| Formula | Space group | Case | Theory | Remark | Average electron effective mass [mₑ] |
|---|---|---|---|---|---|
| rhombohedral SbI3 | R-3 | sheet, 1 layer | PBE+D3(BJ) | - | 0.36 |
| ordered In$_{0.25}$Sc$_{0.125}$Ga$_{0.125}$Al$_{0.5}$N | Cm | - | DFT-PBEsol | - | 0.23 |
| Ge$_2$BiSbSe$_5$ | Cm | - | mBJ | - | 0.20 |
| K$_2$AuAs | Cmcm | - | DFT-PBEsol | - | 0.27 |
| 3R-MoSSe | R3m | nanosheet, 3L | PBE+D3(BJ) | doubtful | 0.55 |
| NaInTe2 | I4/mcm | - | PBEsol+D3(BJ) | - | 0.24 |
| InScO$_3$ | R3c | - | DFT-PBEsol | - | 0.39 |
| KTaS$_3$ | R3m | - | MS2 | - | 0.47 |